DFT results

Compound  System  Method  Remark  Result
wurtzite GaN doped with 16.7% La on the cation sites  (0001) film at -2% biaxial strain, one quasi-random Ga40La8N48 cell, uniform polarization reversal through the layered hexagonal structure  r2SCAN meta-GGA  not checked against measurements  energy barrier for polarization reversal 446.9 meV per formula unit; E_reversed − E_initial (dopants fixed in place) 11.3 meV per formula unit; half of the polarisation reversal 2P_s along the c-axis 128.0 μC/cm2
polar orthorhombic HfO2 (space group Pca2₁)  (001) film at +2% biaxial strain, uniform polarization reversal with oxygen crossing the cation planes, through Pbcm  RPA@r²SCAN on r²SCAN+rVV10 geometries  not checked against measurements  energy barrier for polarization reversal 174.3 meV per formula unit
Pca2₁ HfO2 with La on 3.12% and Nb on 3.12% of the cation sites  stress-free, one quasi-random Hf30LaNbO64 cell, uniform polarization reversal through the tetragonal structure  r²SCAN+rVV10  not checked against measurements  energy barrier for polarization reversal 72.1 meV per formula unit; E_reversed − E_initial (dopants fixed in place) -3.9 meV per formula unit; half of the polarisation reversal 2P_s along the c-axis 53.3 μC/cm2
polar orthorhombic Hf0.5Zr0.5O2 (space group Pca2₁)  (001) film at 0% biaxial strain, one quasi-random Hf16Zr16O64 cell, lowest unconstrained path found for polarization reversal in 32 formula units  HSE06 on r²SCAN+rVV10 geometries  not checked against measurements  energy barrier for polarization reversal 38.9 meV per formula unit
wurtzite-type ZnO with lithium substituted on 8.33% and gallium on 8.33% of the cation sites  stress-free, one quasi-random Zn40Li4Ga4O48 cell, uniform polarization reversal through the layered hexagonal structure  r²SCAN+rVV10  not checked against measurements  energy barrier for polarization reversal 71.1 meV per formula unit; E_reversed − E_initial (dopants fixed in place) 0.2 meV per formula unit; half of the polarisation reversal 2P_s along the c-axis 84.8 μC/cm2
wurtzite GaN doped with 25% Sb on the cation sites  stress-free, one quasi-random Ga36Sb12N48 cell, uniform polarization reversal through the layered hexagonal structure  HSE06 on r²SCAN+rVV10 geometries  not checked against measurements; an electronic state is unsure  energy barrier for polarization reversal 424.2 meV per formula unit
polar orthorhombic ZrO2 (space group Pca2₁)  (111) film at +2% biaxial strain, uniform polarization reversal with the polar and spacer layers swapping roles  r²SCAN+rVV10  not checked against measurements; another path to the same state is lower  energy barrier for polarization reversal 78.1 meV per formula unit
Pca2₁ HfO2 with 3.12% Mn on cation sites, compensated by vacancies on 1.56% of O sites  stress-free, one quasi-random Hf31MnO63 cell, uniform polarization reversal with the polar and spacer layers swapping roles  DFT (PBEsol)  not checked against measurements; another path to the same state is lower  energy barrier for polarization reversal 97.6 meV per formula unit
wurtzite GaN with B on 8.33% of the cation sites  (0001) film at 0% biaxial strain, one quasi-random Ga44B4N48 cell, lowest unconstrained path found for polarization reversal in 48 formula units  HSE06 on r²SCAN+rVV10 geometries  not checked against measurements  energy barrier for polarization reversal 107.0 meV per formula unit
polar orthorhombic (Pca21) HfO2 with Sr on 3.12% of the cation sites and compensating vacancies on 1.56% of the O sites  (001) film at -3% biaxial strain, one quasi-random Hf31SrO63 cell, lowest unconstrained path found for polarization reversal in 32 formula units  r2SCAN meta-GGA  not checked against measurements; the path passes a structure below both polar states  energy barrier for polarization reversal 30.1 meV per formula unit
Ti-substituted Pca2₁ ZrO2, 6.25% of cation sites  (111) film at +2% biaxial strain, one quasi-random Zr30Ti2O64 cell, uniform polarization reversal with the polar and spacer layers swapping roles  HSE06 on r²SCAN+rVV10 geometries  not checked against measurements  energy barrier for polarization reversal 18.6 meV per formula unit
wurtzite GaN doped with 8.33% La on the cation sites  (0001) film at 0% biaxial strain, one quasi-random Ga44La4N48 cell, uniform polarization reversal through the layered hexagonal structure  DFT (PBEsol)  not checked against measurements  energy barrier for polarization reversal 480.2 meV per formula unit; E_reversed − E_initial (dopants fixed in place) 1.1 meV per formula unit; half of the polarisation reversal 2P_s along the c-axis 126.0 μC/cm2
polar orthorhombic (Pca21) HfO2 with Bi on 6.25% of the cation sites and compensating vacancies on 1.56% of the O sites  stress-free, one quasi-random Hf30Bi2O63 cell, uniform polarization reversal with oxygen crossing the cation planes, through Pbcm  DFT-LDA  not checked against measurements  energy barrier for polarization reversal 155.2 meV per formula unit; E_reversed − E_initial (dopants fixed in place) 1.3 meV per formula unit; half of the polarisation reversal 2P_s along the c-axis 67.0 μC/cm2
wurtzite AlN doped with 33.3% Lu on the cation sites  (0001) film at +3% biaxial strain, one quasi-random Al32Lu16N48 cell, uniform polarization reversal through the layered hexagonal structure  r²SCAN+rVV10  not checked against measurements  energy barrier for polarization reversal 154.6 meV per formula unit; E_reversed − E_initial (dopants fixed in place) 1.4 meV per formula unit; half of the polarisation reversal 2P_s along the c-axis 90.0 μC/cm2
charge-compensated Nb-doped polar orthorhombic ZrO2 (Pca2_1) with Nb on 12.5% and vacancies on 3.12% of the cation sites  stress-free, one quasi-random Zr27Nb4O64 cell, uniform polarization reversal through the tetragonal structure  HSE06 on r²SCAN+rVV10 geometries  not checked against measurements; the tetragonal structure is distorted  energy barrier for polarization reversal 37.0 meV per formula unit
wurtzite-type GaN with calcium substituted on 4.17% and silicon on 4.17% of the cation sites  stress-free, one quasi-random Ga44Ca2Si2N48 cell, lowest unconstrained path found for polarization reversal in 48 formula units  DFT (PBEsol)  not checked against measurements  energy barrier for polarization reversal 103.7 meV per formula unit
Pca2₁ ZrO2 with 3.12% Be on cation sites, compensated by vacancies on 1.56% of O sites  stress-free, one quasi-random Zr31BeO63 cell, uniform polarization reversal with the polar and spacer layers swapping roles  HSE06 on r²SCAN+rVV10 geometries  not checked against measurements  energy barrier for polarization reversal 25.1 meV per formula unit
wurtzite Al0.67Sc0.33N doped with Si (12.5% of cation sites), charge-compensated by cation vacancies (4.17% of cation sites)  stress-free, one quasi-random Al24Sc16Si6N48 cell, uniform polarization reversal through the layered hexagonal structure  HSE06 on r²SCAN+rVV10 geometries  not checked against measurements  energy barrier for polarization reversal 124.8 meV per formula unit
wurtzite GaN with Mg on 25% of the cation sites and Ta on 12.5% of the cation sites  stress-free, one quasi-random Ga30Mg12Ta6N48 cell, lowest unconstrained path found for polarization reversal in 48 formula units  r²SCAN+rVV10  not checked against measurements  energy barrier for polarization reversal 79.1 meV per formula unit
wurtzite-type GaN with zinc substituted on 8.33% and zirconium on 8.33% of the cation sites  stress-free, one quasi-random Ga40Zn4Zr4N48 cell, lowest unconstrained path found for polarization reversal in 48 formula units  HSE06 on r²SCAN+rVV10 geometries  not checked against measurements  energy barrier for polarization reversal 97.5 meV per formula unit
layer-ordered wurtzite GaN with Sc on 16.7% of cation sites, filling one basal plane after the next adjacent one  stress-free, Ga40Sc8N48 cell, lowest unconstrained path found for polarization reversal in 48 formula units  DFT (PBEsol)  not checked against measurements  energy barrier for polarization reversal 90.5 meV per formula unit
orthorhombic Pca2_1 ZrO2 doped with Sn on 3.12% of the cation sites, with uncompensated vacancies on 3.12% of the O sites  stress-free, one quasi-random Zr31SnO62 cell, uniform polarization reversal with oxygen crossing the cation planes, through Pbcm  DFT-LDA  not checked against measurements  energy barrier for polarization reversal 114.0 meV per formula unit; E_reversed − E_initial (dopants fixed in place) 12.6 meV per formula unit; half of the polarisation reversal 2P_s along the c-axis 65.3 μC/cm2
wurtzite-type GaN with calcium substituted on 4.17% and hafnium on 4.17% of the cation sites  stress-free, one quasi-random Ga44Ca2Hf2N48 cell, lowest unconstrained path found for polarization reversal in 48 formula units  r²SCAN+rVV10  not checked against measurements  energy barrier for polarization reversal 107.8 meV per formula unit
Y,F-codoped polar orthorhombic HfO2 (Pca2₁) with Y on 3.12% of cation sites and F on 1.56% of anion sites  stress-free, one quasi-random Hf31YO63F cell, uniform polarization reversal through the tetragonal structure  DFT (PBEsol)  not checked against measurements  energy barrier for polarization reversal 77.1 meV per formula unit; E_reversed − E_initial (dopants fixed in place) 2.9 meV per formula unit; half of the polarisation reversal 2P_s along the c-axis 52.5 μC/cm2